Calculated properties

gaseous ZnH(hmds), name: (bis(trimethylsilyl)amido)hydridozinc by G0W0@ωB97X-D3(BJ)//ωB97X-D3(BJ) (remark: not checked against measurements) → binding energy of occupied level 14 counted down from the HOMO, degenerate levels counted once 15.0 eV, binding energy of occupied level 15 counted down from the HOMO, degenerate levels counted once 16.0 eV, binding energy of occupied level 16 counted down from the HOMO, degenerate levels counted once 17.1 eV, binding energy of occupied level 17 counted down from the HOMO, degenerate levels counted once 17.2 eV, binding energy of occupied level 18 counted down from the HOMO, degenerate levels counted once 17.2 eV, binding energy of occupied level 19 counted down from the HOMO, degenerate levels counted once 21.9 eV
gaseous InMe2(iPr-amd), name: (N,N'-diisopropylacetamidinato)dimethylindium by G0W0@ωB97X-D3(BJ)//ωB97X-D3(BJ) (remark: not checked against measurements) → binding energy of occupied level 14 counted down from the HOMO, degenerate levels counted once 14.3 eV, binding energy of occupied level 15 counted down from the HOMO, degenerate levels counted once 14.6 eV, binding energy of occupied level 16 counted down from the HOMO, degenerate levels counted once 15.2 eV, binding energy of occupied level 17 counted down from the HOMO, degenerate levels counted once 16.0 eV, binding energy of occupied level 18 counted down from the HOMO, degenerate levels counted once 16.7 eV, binding energy of occupied level 19 counted down from the HOMO, degenerate levels counted once 17.3 eV
gaseous MgCp(NCO), name: (cyclopentadienyl)(isocyanato)magnesium by G0W0@ωB97X-D3(BJ)//ωB97X-D3(BJ) (remark: not checked against measurements) → binding energy of occupied level 14 counted down from the HOMO, degenerate levels counted once 32.5 eV
gaseous InMe2(CF3), name: dimethyl(trifluoromethyl)indium by G0W0@ωB97X-D3(BJ)//ωB97X-D3(BJ) (remark: not checked against measurements) → binding energy of occupied level 14 counted down from the HOMO, degenerate levels counted once 24.8 eV, binding energy of occupied level 15 counted down from the HOMO, degenerate levels counted once 24.8 eV, binding energy of occupied level 16 counted down from the HOMO, degenerate levels counted once 37.0 eV, binding energy of occupied level 17 counted down from the HOMO, degenerate levels counted once 39.7 eV